DFT results

[DFT-r2SCAN] GaN (gallium mononitride), Fe-P pair (Fe_Ga–P_N), charge +1, C3v symmetry, local vibrational mode: the 2nd highest of 2, 2-fold degenerate, in a phonon gap (remark: its lab check passed, but had no case like this): harmonic frequency = 422 1/cm
[r²SCAN+rVV10] amorphous SiO2 slab bearing 4.1 OH per square nanometer of surface, band of the bend of OH bonded to Si (2 modes per cell) at the reacting site after the step O-H* + Si(nPr)(OMe)3 → O-Si(nPr)(OMe)2* + MeOH, 1.5 nm² cell (remark: such values missed their lab check in r2SCAN+rVV10; one small patch, and a learned potential made the glass; the product may have lower forms): intensity-weighted band centre (harmonic) = 1057 1/cm
[RPBE at r²SCAN's lattice] ZnO (zinc monoxide), Al-N pair (Al_Zn–N_O), charge 0, Cs symmetry, local vibrational mode: the 2nd highest of 9 (remark: its lab check passed, but had no case like this): harmonic frequency = 661 1/cm
[HSE06 at r²SCAN's lattice] 4H-carborundum (P63mc), P-C pair (P_Si–C_i), 4H polytype, charge +1, Cs symmetry, local vibrational mode: the 3rd highest of 4, an asymmetric Si-C-Si stretch (remark: the ground state's spin is unsure; may lie within the host's longitudinal optical band): harmonic frequency = 1005 1/cm
[r²SCAN+rVV10] bare Si(001) slab with the (2×1) reconstruction, gain peak (mostly the Si-H stretch of SiH bonded to C and two Si) in the infrared difference spectrum (after less before, reacting groups only, field normal to the surface, 20 cm-1 line width) of the step SiH2Cl2(g) → SiHCl2* + H* (at the two atoms of one dimer (bare Si and bare C)), 2.4 nm² cell (remark: the product may have lower forms): harmonic vibrational frequency = 2168 1/cm
[RPBE at r²SCAN's lattice] ordered Hf0.5Zr0.5O2 (Pc), H interstitial defect, polar orthorhombic phase, Hf and Zr in alternate (001) planes, charge +1, C1 symmetry, local vibrational mode: the 3rd highest of 3, a bend or wag of H across its bond to O (remark: may lie within the host's longitudinal optical band): harmonic frequency = 811 1/cm
[r²SCAN+rVV10] (0001) face of beta-Si3N4 carrying 6.0 NH2 sites and 6.0 NH sites per nm², band of the antisymmetric Si-N stretch of NH bonded to two Si (mixed with the bend of NH bonded to two Si; one mode per cell) at the reacting site after the step N-H* + Hf(NMe2)4 → N-Hf(NMe2)3* + HNMe2, 1.5 nm² cell (remark: such values missed their lab check in r2SCAN+rVV10; the product may have lower forms): harmonic vibrational frequency = 929 1/cm
[HSE06 at r²SCAN's lattice] monoclinic hafnium(IV) oxide (P21/c), C-Lu pair (C_O–Lu_Hf), charge +2, at a 3-fold site of O, C1 symmetry, local vibrational mode: the 2nd highest of 2, mainly a stretch of O-C (remark: its lab check passed, but had no case like this): harmonic frequency = 958 1/cm
[r²SCAN+rVV10] hydroxyl-covered (0001) face of alpha-Al2O3 with 15.3 bridged OH groups/nm², band of the Al-O stretch of OH bonded to two Al (mixed with the motion of the slab's own bonds; one mode per cell) at the reacting site after the step O-H* + SiMe3Cl → O-SiMe3* + HCl, 1.4 nm² cell (remark: such values missed their lab check in r2SCAN+rVV10; the product may have lower forms; less sure, as it couples to atoms that were held): harmonic vibrational frequency = 665 1/cm
[DFT-PBEsol] hydroxylated (-111) face of monoclinic-phase ZrO2 with bridge-bonded OH at an areal density of 4.5 nm⁻², band of the bend of OH bonded to two Zr (the lower in wavenumber of 2 such; 3 modes per cell), 1.3 nm² cell (remark: such values missed their lab check in r2SCAN+rVV10): intensity-weighted band centre (harmonic) = 704 1/cm
[RPBE at r²SCAN's lattice] zinc-blende SiGe (F-43m), interstitial C, an ordered alloy, charge 0, C2v symmetry, local vibrational mode: the highest of 3: harmonic vibrational frequency (64-site supercell, single k-point) = 992 1/cm
[ωB97X-D3(BJ)] gaseous AgF2, name: silver difluoride: harmonic wavenumber of normal mode 1 of 4 in order of increasing frequency = 165 1/cm, harmonic wavenumber of normal mode 2 of 4 in order of increasing frequency = 168 1/cm, harmonic wavenumber of normal mode 3 of 4 in order of increasing frequency = 551 1/cm, harmonic wavenumber of normal mode 4 of 4 in order of increasing frequency = 634 1/cm